Calculated properties

Compound; Symmetry; Case; Method; net spin moment [Bohr magnetons per atom]
monoclinic Ti4NiCu3Al4; Pm, No. 6; biaxially strained by -1.5% in the (001) plane; DFT-PBE; 0.34
VReTe4; P-6m2; at 3 GPa; optB86b-vdW; 0.14
orthorhombic BaSrNiF6; Aea2, No. 41; -; DFT-r2SCAN; 0.22
spinel MgNi2O4; -; -; r²SCAN+rVV10; 0.29
cubic Ba2CoMoO6; Fm-3m, No. 225; under an applied pressure of 10 GPa; DFT-PBEsol; 0.30
orthorhombic Ba2MnAlO5; Imma, No. 74; -; PBE+U; 0.44
hexagonal MgFe3C2; P6/mmm, No. 191; -; DFT-PBE; 0.01
trigonal Co2NiBi6O18; P321, No. 150; -; PBE+U; 0.20